Simulation summary

1. zincblende GaAs (F-43m, No. 216), N dopant on an As site (N_As), 0 charge state, Td symmetry: RPBE at r²SCAN's lattice N–Ga separation averaged over 4 neighbours of the defect's nitrogen atom (64-site supercell, single-k-point sampling) 2.082 Å